CsRbCa2Sb2 (space group P4mm, No. 99) | r2SCAN meta-GGA | formation enthalpy -1.01 eV atom⁻¹
3R-MoSe2 (space group R3m) | rVV10 | formation enthalpy -0.59 eV atom⁻¹ [measured: MoSe2 (P63/mmc): formation enthalpy = -234.4 kJ/mol (298 K, fluorine combustion calorimetry)]
CaZnSiTe4 (space group I-4, No. 82) | AM05 | formation enthalpy -0.49 eV atom⁻¹
BaSbO3 (space group C2/m, No. 12) | HSE06 hybrid DFT | formation enthalpy -2.01 eV atom⁻¹
Zr6Ta3Ir2Rh (space group Cmmm) | PET-MAD-S 1.6 (machine-learned potential) | formation enthalpy -0.40 eV atom⁻¹
ZrNbMoPd (space group F-43m, No. 216) | GGA-PBEsol | formation enthalpy -0.22 eV atom⁻¹
Mg2ScPd3 (space group P4/mmm) | r2SCAN meta-GGA | formation enthalpy -0.80 eV atom⁻¹
Li2CuGaF6 (space group C2/m, No. 12) | GGA-PBEsol | formation enthalpy -2.39 eV atom⁻¹
BaLuO6I (space group P312, No. 149) | r2SCAN meta-GGA | formation enthalpy -2.10 eV atom⁻¹
HfAl5 (space group Cmmm, No. 65) | r2SCAN meta-GGA | formation enthalpy -0.22 eV atom⁻¹
AlZr3Ti2 (space group P4/mmm, No. 123) | HSE06 hybrid DFT | formation enthalpy -0.08 eV atom⁻¹
Li2HfI6 (space group P-31m, No. 162) | rVV10 | formation enthalpy -1.40 eV atom⁻¹
Ni2AgSn (space group P63/mmc) | r2SCAN meta-GGA | formation enthalpy 0.06 eV atom⁻¹
LiRh2Ga (space group Fm-3m, No. 225) | GAM | formation enthalpy -0.51 eV atom⁻¹
MgHg3O4 (space group I4/mmm, No. 139) | PBEsol+D3(BJ) (remark: doubtful: it includes the strain energy of another functional's geometry) | formation enthalpy -0.87 eV atom⁻¹
NaHgBiF6 (space group P3) | SevenNet-l3i5 (machine-learned potential) | formation enthalpy -2.22 eV atom⁻¹
Sn5S2Se3 (space group I4/mmm, No. 139) | GGA-PBEsol | formation enthalpy -0.45 eV atom⁻¹
Pb4ZnCuO6 (space group C2/m, No. 12) | GGA-PBEsol | formation enthalpy -0.91 eV atom⁻¹
Sr3Al2MoO9 (space group P-3m1, No. 164) | GGA-PBEsol | formation enthalpy -2.90 eV atom⁻¹
Al4As3Sb (space group P-4m2) | r2SCAN meta-GGA | formation enthalpy -0.52 eV atom⁻¹
TiSi3C4 (space group P3m1, No. 156) | RPA@r²SCAN | formation enthalpy -0.21 eV atom⁻¹
Ga2Al2P3Sb (space group P3m1, No. 156) | DFT-LDA | formation enthalpy -0.39 eV atom⁻¹
ZnY2O4 (space group Fd-3m, No. 227) | HSE06 hybrid DFT | formation enthalpy -2.93 eV atom⁻¹
K3TaSe3S (space group Cm, No. 8) | GGA-PBEsol | formation enthalpy -1.10 eV atom⁻¹
Li2BaCaSb2 (space group P-3m1, No. 164) | GGA-PBEsol | formation enthalpy -0.98 eV atom⁻¹
CrMoNi8 (space group P4/m, No. 83) | BEEF-vdW | formation enthalpy -0.03 eV atom⁻¹
SrCO3 (strontium carbonate) (space group C2/m, No. 12) | GGA-PBEsol | formation enthalpy -2.33 eV atom⁻¹ [measured: SrCO3 (strontianite, Pnma): formation enthalpy = -1216 kJ/mol (298.15 K)]
Sr2BiSbO6 (space group R-3, No. 148) | SCAN+rVV10 | formation enthalpy -2.29 eV atom⁻¹
LaPtGaN (space group P4/nmm) | PET-OMAD-S (machine-learned potential) | formation enthalpy -0.99 eV atom⁻¹
InAl3AsSb3 (space group Pm, No. 6) | r²SCAN+D3(BJ) | formation enthalpy -0.27 eV atom⁻¹
Ta2Ti3Mn (space group R-3m, No. 166) | RPA@r²SCAN | formation enthalpy -0.02 eV atom⁻¹
FeB2 (space group R-3m) | MACE-MPA-0 (machine-learned potential) | formation enthalpy -0.22 eV atom⁻¹